First-principles data

With r2SCAN, we obtain for the (100) surface of AuPt₃Mg₄ (P4/mmm, #123) (Pt (out of Pt₃Au) termination above 4 Mg) an E_vac − E_F of 3.60 eV.
Calculations on Li on Mg's site in wurtzite-derived Mg2SbN3 (Cmc21) with DD-RSH-CAM (remark: further charges may be stable) yield a (+1/0) CTL above the VBM of 1.32 eV, a (+1/0) CTL below the CBM of 2.00 eV, a (0/-1) CTL above the VBM of 1.61 eV and a (0/-1) CTL below the CBM of 1.72 eV.
Calculations on the (0001) surface of IrLi₂Si₃ (P6₃/mmc, #194) (a half-occupied layer of Si termination above Li) with r2SCAN yield an E_vac − E_F of 4.73 eV.
With r²SCAN+rVV10, we obtain for the (110) surface of ordered Hg₀.₂₅Cd₀.₇₅Se (P4̄3m, #215) (Cd₂Se₂ termination above HgCdSe₂ and, on the other side, HgCdSe₂ termination above Cd₂Se₂) an average surface energy of 0.43 J m⁻² and a mean surface stress (f_xx + f_yy)/2 (tension positive) of 0.3 N/m.
With r²SCAN+rVV10, we obtain for a neutral Te vacancy in BiSbTe₃ (R3m, #160) (3a position, fractional coordinates 0, 0, 0.39, tellurium-rich environment) an unrelaxed E_form of 1.85 eV and a change in net magnetic moment of 0.0 μB.
Calculations on the (112) surface of NiSO₄ (nickel sulfate) (Cmcm, #63) (O termination above O and O, from the bulk band edges) with r²SCAN+U yield an electron affinity (EA) of 4.58 eV.
Calculations on the (100) surface of CoGd₂Ge₂ (C2/m, #12) (a half-occupied layer of Gd₂Ge₂ termination above Ge) with r2SCAN yield a specific surface energy of 1.31 J m⁻².
With r²SCAN with HSE06 band edges, we obtain for Se-site F in chalcopyrite copper gallium diselenide (in the growth limit that most favours this defect) a formation energy in the +1 charge state with the Fermi level at the valence band maximum of 0.95 eV, a formation energy in the 0 charge state with the Fermi level at the valence band maximum of 2.18 eV, a formation energy in the -1 charge state with the Fermi level at the valence band maximum of 3.07 eV, a formation energy in the -2 charge state with the Fermi level at the valence band maximum of 4.97 eV and a formation energy in the -3 charge state with the Fermi level at the valence band maximum of 6.71 eV.
Calculations on S on As's site next to interstitial H in zinc-blende GaAs (F-43m) with HSE06 yield a binding energy of the complex (p-type limit, E_F = E_v, isolated defects minus complex) of -0.36 eV, a binding energy of the complex (E_F = E_v + E_g/2, isolated defects minus complex) of 0.36 eV, a binding energy of the complex (n-type limit, E_F = E_c, isolated defects minus complex) of 0.83 eV and a binding energy of the complex (neutral defects, isolated defects minus complex) of 1.71 eV.
Calculations on an As vacancy in CuCaAs (P6₃/mmc, #194) (in the growth limit that most favours this defect) with r²SCAN with HSE06 band edges (remark: further charges may be stable) yield a formation energy with the Fermi level at midgap of 2.77 eV.
With r2SCAN, we obtain for a dilute Ga solute in CaZnGe (P63/mmc) (remark: it replaces Ge; with a chemical potential of -1.14 eV for the replaced atom) a dissolution energy from the elemental solute of -0.60 eV.
With r2SCAN, we obtain for the (01-12) surface of Ti5Ga2C3 (R-3m) (ending in Ga over Ti, Ti, C and TiC) an isotropic surface stress f (tensile positive) of 1.6 N/m.